First-principles data

C14H14N2S3 (space group P-1, No. 2); r²SCAN+rVV10 shifted to the HSE06 gap; computed absorption onset relative to the band gap: 0.06 eV; direct absorption onset at α = 10 μm⁻¹: 2.95 eV; direct absorption coefficient at 589 nm: 0.00 per μm; ideal solar cell efficiency for a 0.5 μm thick absorber with direct absorption only: 5.5 %
ordered Rb1.5Na0.5CeTe3 (space group C2/m, No. 12); r²SCAN shifted to the HSE06 gap with spin–orbit coupling; computed absorption onset relative to the band gap: 0.08 eV; direct absorption onset at α = 10 μm⁻¹: 1.66 eV; direct absorption coefficient at 589 nm: 27 per μm; ideal solar cell efficiency for a 0.5 μm thick absorber with direct absorption only: 31.2 %
CsMnSn2Cl8 (space group P-1); r²SCAN+U+rVV10 shifted to the HSE06 gap; computed absorption onset relative to the band gap: 0.02 eV; direct absorption onset at α = 10 μm⁻¹: 3.14 eV; direct absorption coefficient at 589 nm: 2.5 per μm; ideal solar cell efficiency for a 0.5 μm thick absorber with direct absorption only: 22.3 %
lanthanum iron oxide LaFeO4 (space group I4_1/amd, No. 141); r²SCAN+U shifted to the HSE06 gap; computed absorption onset relative to the band gap: 0.33 eV; direct absorption onset at α = 10 μm⁻¹: 2.11 eV; direct absorption coefficient at 589 nm: 9.7 per μm; ideal solar cell efficiency for a 0.5 μm thick absorber with direct absorption only: 17.6 %
ordered Cs0.5Rb1.5MgPb (space group Pm, No. 6); r²SCAN shifted to the HSE06 gap; computed absorption onset relative to the band gap: 0.52 eV; direct absorption onset at α = 10 μm⁻¹: 1.34 eV; direct absorption coefficient at 589 nm: 71 per μm; ideal solar cell efficiency for a 0.5 μm thick absorber with direct absorption only: 0.4 %
Cs2Ca2BiSb (space group P4mm); r²SCAN+rVV10 shifted to the HSE06 gap; computed absorption onset relative to the band gap: 0.18 eV; direct absorption onset at α = 10 μm⁻¹: 2.45 eV; direct absorption coefficient at 589 nm: 0.44 per μm; ideal solar cell efficiency for a 0.5 μm thick absorber with direct absorption only: 17.7 %
manganese tin oxide Mn5SnO8 (space group P1, No. 1); r²SCAN+U shifted to the HSE06 gap; computed absorption onset relative to the band gap: 0.20 eV; direct absorption onset at α = 10 μm⁻¹: 1.54 eV; direct absorption coefficient at 589 nm: 11 per μm; ideal solar cell efficiency for a 0.5 μm thick absorber with direct absorption only: 27.8 %
LuPb4Sb3O13 (space group R3m, No. 160); r²SCAN shifted to the HSE06 gap; computed absorption onset relative to the band gap: 0.59 eV; direct absorption onset at α = 10 μm⁻¹: 4.17 eV; direct absorption coefficient at 589 nm: 0.00 per μm; ideal solar cell efficiency for a 0.5 μm thick absorber with direct absorption only: 2.8 %